DFT results

Calculations on Ir₅Pd in #65 with DFT-r2SCAN yield an interband ε2 (0.5 eV) of 212, an interband ε2 (0.75 eV) of 150, an interband ε2 (1 eV) of 83, an interband ε2 (1.25 eV) of 56, an interband ε2 (1.5 eV) of 47 and an interband ε2 (2 eV) of 35.

Calculations on η-Cu2In in P63/mmc with DFT-r2SCAN yield a density of 9.00 g/cm³.

With DFT-r2SCAN, we obtain for Yb2PdGe6 in Cmce a mean Bader basin volume (Yb) of 16.3 Å³, a mean Bader basin volume (Pd) of 20.0 Å³ and a mean Bader basin volume (Ge) of 21.2 Å³.

Calculations on Cs2CeSnS4 in P2/m with r2SCAN+rVV10 shifted to the HSE06 gap yield a refractive index at long wavelengths of 2.66, an electronic permittivity of 7.09, a refractive index at 589 nm of 2.25, a birefringence at long wavelengths of 0.632, a birefringence at 589 nm of 0.656 and an onset of direct absorption at 1 per μm of 1.08 eV.

With DFT-r2SCAN, we obtain for Ti5Ir6Al in Immm a volume of 14.6 Å³ per atom.

Calculations on K₂ZrI₄Cl₂ in #12 with r2SCAN+rVV10 yield an electrons per atom (filled shells, K 3p) of 6.0, a band centre from the valence band top (filled shells, K 3p) of -13.14 eV, an electrons per atom (filled shells, Zr 4d) of 2.5, an electrons per atom (filled shells, I 5p) of 5.4, a band centre from the valence band top (filled shells, I 5p) of -1.46 eV and an electrons per atom (filled shells, Cl 3p) of 5.5.

With DFT-r2SCAN, we obtain for MnFe₆P₄ in #187 an interband ε2 (3 eV) of 13 and an interband ε2 (5 eV) of 9.9.

With r2SCAN+rVV10, we obtain for Na₃Pu₃SbSe₈ in #166 a sizes of spin moments (with spin-orbit coupling, Pu) of 4.43 μB and a net spin moment (with spin-orbit coupling) of 13.56 μB per formula unit.